According to r2SCAN, LaPdSnGe(001) (Cmcm) (terminated by LaPdSnGe over LaPdSnGe) has a shift of the outer La atoms toward the vacuum, relative to the slab midplane of -0.15 Å, a shift of the outer Pd atoms toward the vacuum, relative to the slab midplane of -0.17 Å, a shift of the outer Sn atoms toward the vacuum, relative to the slab midplane of 0.21 Å and a shift of the outer Ge atoms toward the vacuum, relative to the slab midplane of 0.03 Å.